Simulation summary

rev-vdW-DF2 run on CF on Ir(100) finished: shortest bond from adsorbate C to surface Ir = 2.17 Å, C-F bond length within the adsorbate = 1.35 Å